Computed values

We ran GGA-PBEsol on cubic Cr4Ru8Be3Sn (space group No. 221) and found that its energy relative to the composition-weighted average of CrRu2Sn and CrRu2Be in their Fm-3m forms is 60.25 meV per atom, its VRH shear modulus G is 106.7 GPa, its polycrystalline Young's modulus (Hill) is 281.8 GPa, its frequency of the highest optical mode at Γ in the computed cell is 403.6 cm^-1, its ν (Hill average) is 0.321 and its longitudinal wave velocity of the polycrystalline aggregate is 6.440 km s⁻¹.
When Ag substituting for Sn (site 1 of 2) in MgPbSnS3 (space group P3m1) (1 in 8) is calculated with GGA-PBEsol, the ΔE_sub is 0.7 eV.
We ran TM on Hf3Zr2N4 (space group C2/m) (remark: doubtful: it includes the strain energy of another functional's geometry) and found that its E_f is -1.7 eV per atom.
We ran r²SCAN on Ca_La in cubic La4Si3 (space group No. 220) (3.12% Ca) and found that its density of states within about 0.4 eV of the Fermi energy is 0.519 states/eV per atom.
We ran HSE on the (101) surface of ZrCo2Ni4 (space group I4/mmm) (3.7 Å film) (remark: doubtful: it includes the strain energy of another functional's geometry) and found that its surface energy σ is 1.9 J/m^2.
When a (100)-cut slab of YPd2Ga (about 7 Å thick, with In for the outermost Ga) is calculated with HISS, the density of states within about 0.2 eV of the Fermi energy is 0.493 states/eV per atom.
When the (11-20) surface plane of rhombohedral Pb4SnSSe4 (space group No. 160) (6.4 Å film) is calculated with HSE, the mean nearest-neighbour distance is 2.705 Å, the extent of the slab's atomic coordinates along the surface normal is 4.276 Å and the smallest interatomic separation is 2.391 Å.
We ran HSE on P_S (site 1 of 3) in monoclinic Pt4S4SeTe3 (space group No. 8) (1 in 12) (remark: doubtful: it includes the strain energy of another functional's geometry) and found that its ΔE_sub is 0.1 eV.